[PBE] intermetallic FeNi₂ZnAl₂ (space group Pm): mean Zn–neighbor distance (14 nearest neighbors) = 2.671 Å